Simulation summary

formula & symmetry & system & theory & remark & result & lab value \\
\hline
SmPtAs & P6₃/mmc & - & r2SCAN & - & a-axis plasma energy 2.6 eV; plasma energy along the c axis 2.6 eV & - \\
AgPd₂(PO₄)₂ & Fddd & - & r2SCAN & - & rms vibrational amplitude of P in the a direction at 298 K 0.072 Å; rms displacement of P along the b axis at 298 K 0.073 Å; 298 K rms displacement ⟨u_c²⟩^(1/2) of phosphorus atoms 0.063 Å; rms vibrational amplitude of O in the a direction at 298 K 0.100 Å; rms displacement of O along the b axis at 298 K 0.091 Å; 298 K rms displacement ⟨u_c²⟩^(1/2) of oxygen atoms 0.092 Å & - \\
Sr₃IrO₆ & R-3 & - & r2SCAN & without LO-TO splitting & maximum zone-center phonon frequency (no LO-TO splitting) 703 cm⁻¹ & - \\
Sc₂AsTe & R-3m & - & r2SCAN & - & ħΩ_p 3.7 eV; RMS Fermi speed 0.51 ×10⁶ m/s; N(E_F) for both spins 0.48 per eV per atom; electron-phonon coupling parameter λ_ep 0.26; transport EPC parameter 0.30; energy below which phonons contribute 50% of the transport coupling constant λ_tr 22 meV & - \\
1T-hafnium disulfide & - & - & r2SCAN and r2SCAN+rVV10 & - & static dielectric constant ε_0 25 & static permittivity 23.1 (CdI2 type, in the basal plane, 298 K, from oscillator fit to reflectance, infrared reflectance) \\
MgSc₂O₄ & Fd-3m & positive charge carriers (holes) & HSE06+SOC & - & 900 K Seebeck coefficient when doped to 1e+18 carriers per cubic centimeter 871 μV/K; 900 K Seebeck coefficient when doped to 1e+19 carriers per cubic centimeter 673 μV/K; 900 K Seebeck coefficient when doped to 1e+20 carriers per cubic centimeter 475 μV/K; 900 K Seebeck coefficient when doped to 1e+21 carriers per cubic centimeter 278 μV/K & - \\
Mn3Nb6O11 & P-3m1 & - & HSE06 & - & electronic part of the relative permittivity (ε_el) 6.83; refraction index 2.61; refractive index anisotropy (Δn) 0.257; reflectivity below the band gap 0.200; clamped-ion polarisability 38.7 Å³ per formula unit & - \\
MnScIrO₆ & P-31c & - & r2SCAN+U & - & Mn RMS displacement per axis at 298 K 0.059 Å; Sc RMS displacement per axis at 298 K 0.074 Å; Ir RMS displacement per axis at 298 K 0.052 Å; O RMS displacement per axis at 298 K 0.074 Å & - \\